dried amorphous SiO2, with strained, exposed Si and 1.4 free OH per nm², C atom (bonded to H and 2 N; C-N 1.31 to 1.37 Å) of intact adsorbed 1,2,4-triazole, coverage 0.69 per nm²
functional: r2SCAN on r2SCAN+rVV10 geometries
remark: one small patch, and a learned potential made the glass; the surface is metastable, as it has a lower form
ground-state partial charge on C from Bader analysis: 1.08 e
Bader charge on core-ionised C, counting the hole's positive charge: -0.17 e
Bader electrons gained by the adsorbate upon core-hole creation (overestimates the charge transfer): 0.12

adsorbate-free Mo (110) facet, C atom (in C8H10O2Ru; bonded to 3 C and Ru; one of 2 alike) of the adsorbed product of the step Ru(dmbd)(CO)3 → Ru(dmbd)(CO)2* + CO* (dmbd = 2,3-dimethylbutadiene), 0.89 nm⁻² coverage
functional: r2SCAN on r2SCAN+rVV10 geometries
remark: the product may have lower forms
ground-state partial charge on C from Bader analysis: -0.11 e
spread of initial-state C 1s binding-energy shifts over like sites (maximum minus minimum): 0.09 eV

adsorbate-free Ru (0001) facet, C atom (in CH3; bonded to 3 H, and to 3 Ru of the surface; one of 2 alike) of reacted InMe3 (split into CH3In (on Ru) and 2 × CH3 (on Ru)), 0.99 nm⁻² coverage
functional: r2SCAN on r2SCAN+rVV10 geometries
remark: other products may be lower
ground-state partial charge on C from Bader analysis: -0.39 e
Bader charge on core-ionised C, counting the hole's positive charge: -1.20 e
Bader electrons gained by the adsorbate upon core-hole creation (overestimates the charge transfer): 0.72

amorphous Al2O3 with 7.2 OH per nm², C atom (bonded to H, O and 2 C) of intact adsorbed AlMe2(OiPr), coverage 0.90 per nm²
functional: r2SCAN on r2SCAN+rVV10 geometries
remark: one small patch, and a learned potential made the glass; the surface is metastable, as it has a lower form; a bond of the surface opens
ground-state partial charge on C from Bader analysis: 0.50 e
Bader charge on core-ionised C, counting the hole's positive charge: -0.58 e
Bader electrons gained by the adsorbate upon core-hole creation (overestimates the charge transfer): 0.10

hydroxylated m-HfO$_2$(-111) slab with 2.3 singly coordinated and 2.3 bridge-bonded OH groups per nm² of surface, C atom (bonded to 2 H and 2 C; C-C 1.53 to 1.54 Å) of intact adsorbed BuPO3H2, 0.76 nm⁻² coverage
functional: r2SCAN on r2SCAN+rVV10 geometries
remark: at best metastable, as a reacted form is lower
ground-state partial charge on C from Bader analysis: 0.03 e
Bader charge on core-ionised C, counting the hole's positive charge: -1.03 e
Bader electrons gained by the adsorbate upon core-hole creation (overestimates the charge transfer): 0.09

bare Si(100) in the p(2×2) buckled-dimer reconstruction, C atom (bonded to O and Co, and to Si of the surface) of intact adsorbed Co(CO)3(NO), 0.85 nm⁻² coverage
functional: r2SCAN on r2SCAN+rVV10 geometries
remark: less sure, as electrons probably drifted into a level that the hole pulls down
Bader charge on core-ionised C, counting the hole's positive charge: -0.14 e
Bader electrons gained by the adsorbate upon core-hole creation (overestimates the charge transfer): 0.57